Formula  Space group  Case  Functional  Remark  Surface energy [J/m²]
Pt<sub>3</sub>Sn<sub>4</sub>  #12  (001) slab, film 16.2 angstroms in thickness  PET-OMat-S (machine-learned potential)  -  0.71
Rb<sub>2</sub>PdN<sub>2</sub>O<sub>4</sub>Cl<sub>2</sub>  #64  (001) slab, film 11.6 angstroms in thickness  HSE06  -  0.04
LaZr<sub>2</sub>Ga<sub>2</sub>  #139  (100) slab, film 4.3 angstroms in thickness  r²SCAN  -  1.47
GaAlS<sub>3</sub>  #62  (010) slab, film 7.1 angstroms in thickness  rev-vdW-DF2  doubtful: it includes the strain energy of another functional's geometry  0.58